## BeZn₂S₂Se (space group P3m1)
PBE results
formation energy: -0.77 eV/atom

## ScCu₃Ga₂O₆ (space group C2/m)
PBE results
average electron effective mass: 0.58 mₑ